DFT results

We ran r²SCAN on In2SbAs (P4/nmm) ((2+2) SL) and found that its density is 6.883 g/cm³, its mean distance to the nearest neighbour is 2.831 Å, its lattice constant a is 4.181 Å, its lattice constant c is 11.77 Å, its mean distance from As to its 6 nearest neighbours is 2.903 Å and its mean distance from Sb to its 6 nearest neighbours is 3.003 Å. We ran OFR2 on CaFe2Ni3 (P6/mmm) and found that its density of states within about 0.4 eV of the Fermi level is 0.622 states/eV per atom, its spin polarisation near the Fermi level is -53.79 % and its largest spin moment on one atom is 2.816 μB. We ran rev-vdW-DF2 on a 2D sheet of Ni2SnTe2 (bilayer, 180° twist, Te on top of Ni) and found that its work function is 5.07 eV. When 3R-niobium disulfide is calculated with r2SCAN+D3(BJ), the volume is 19.4 Å³/atom. When CaMgGeSiN4 (I-4) ((1+1) SL) is calculated with PBEsol, the theoretical band gap is 2.98 eV. When L12 TiZn3 is calculated with PET-OMat-S (machine-learned potential), the formation energy is -0.21 eV/atom. We ran MACE-MPA-0 (machine-learned potential) on FeCo4Pd3 (I4/mmm) and found that its shear modulus (Hill average) is 82.01 GPa, its Young's modulus (Hill average) is 213.7 GPa, its elastic constant C11 is 238.8 GPa, its elastic constant C12 is 138.5 GPa, its elastic constant C13 is 149.2 GPa and its elastic constant C33 is 282.0 GPa. When BaCaSTe (P21/m) is calculated with PET-OMAD-S (machine-learned potential), the formation energy is -1.88 eV/atom. When Fe3CoIn4 (P4/mmm) is calculated with PBEsol (remark: doubtful), the density is 9.373 g/cm³, the mean distance to the nearest neighbour is 2.693 Å, the lattice constant a is 3.076 Å, the lattice constant c is 12.84 Å and the mean distance from In to its 8 nearest neighbours is 2.703 Å. We ran SG4 on Mg2TiVIr2Zn2 (P-4m2) ((1+1) SL) and found that its formation energy is -0.32 eV/atom. When Al2AsP (P-6m2) ((1+1) SL) is calculated with GFN1-xTB (tight binding), the volume is 17.0 Å³/atom. We ran PBEsol+DMFT on Zr3Ti3CN2 (P31m) ((1+1) SL) and found that its largest lasting moment of a d shell in the paramagnet is 0.156 μB, its largest instantaneous moment of a d shell is 1.543 μB and its mass enhancement of the quasiparticles is 1.100. We ran PET-OMat-S (machine-learned potential) on Mg2YSiGe (Cmme) ((2+2) SL) and found that its formation energy is -0.41 eV/atom. When KNaTe (P4/nmm) is calculated with PET-MAD-S 1.6 (machine-learned potential), the shear modulus (Hill average) is 10.62 GPa, the Young's modulus (Hill average) is 26.68 GPa, the elastic constant C11 is 36.79 GPa, the elastic constant C12 is 5.15 GPa, the elastic constant C13 is 13.11 GPa and the elastic constant C33 is 27.72 GPa. When AgRuRh2Co2 (Pm) ((2+2) SL) is calculated with r²SCAN, the net magnetic moment is 0.94 μB/atom. When Ba3SSe2 (P-3m1) is calculated with SOGGA11-X, the theoretical band gap is 4.56 eV. We ran HSE06 on Zr8NiPtGa2 (P422) and found that its volume is 19.9 Å³/atom. When Mo4Rh2CoNi (Pmm2) ((1+1) SL) is calculated with WC (remark: doubtful: the average over energy may be far from the value at the Fermi level itself, and can even change the other way), the density of states within about 0.4 eV of the Fermi level is 0.803 states/eV per atom. When MgHfNbC (P2/c) ((2+2) SL) is calculated with PET-MAD-S 1.6 (machine-learned potential), the volume is 16.7 Å³/atom. When tetragonal lanthanum vanadate is calculated with WC (remark: doubtful), the hole mass (harmonic mean over directions) is 3.944 m_e. When rutile germanium dioxide is calculated with rigid-ion Morse (force field), the elastic constant C44 is 168.9 GPa, the Poisson's ratio (Hill average) is 0.256, the longitudinal speed of sound in a polycrystal is 9.014 km/s, the transverse speed of sound in a polycrystal is 5.164 km/s and the elastic Debye temperature is 809.2 K. In the lab, it shows a C44 of 161.5 GPa (rutile structure, 298 K), a Poisson's ratio of 0.256 (rutile, 293 K, Hill average of single-crystal elastic constants, ultrasonic pulse), a longitudinal speed of sound of 8.56 km/s (rutile, 298 K), a transverse speed of sound of 4.902 km/s (rutile, 293 K, Hill average of single-crystal elastic constants, ultrasonic pulse) and a Debye temperature of 870 K (tetragonal). We ran PET-OMat-S (machine-learned potential) on Ti6NbMoCu4 (Pmmm) ((2+2) SL) and found that its volume is 15.3 Å³/atom. We ran PBEsol on HfSn2 (Cmcm) and found that its formation energy is -0.31 eV/atom. When Ba2H2O2BrCl (P3m1) ((1+1) SL) is calculated with optPBE-vdW, the volume is 23.2 Å³/atom.